Computed values

Calculations on MgP3 (R-3m) (on the lattice of AlP3) with DFT (r2SCAN) yield a mean distance to the nearest neighbour of 2.255 Å and a mean distance from the Mg site to its 6 nearest neighbours of 2.583 Å.
With r2SCAN+SOC, we obtain for Ru2Cu2Zn3Cd (Fmmm) (+2% biaxial strain in the (001) plane) a volume of 14.0 Å³ per atom.
Calculations on Mo₂WNb (P4/mmm) with PET-OMAD-S (machine-learned potential) yield a formation energy of -0.08 eV per atom.
With vdW-DF-cx, we obtain for CdLi₂SiSe₄ (I4̄) a lowest optical phonon at the zone centre (negative if imaginary) of 48.15 cm⁻¹.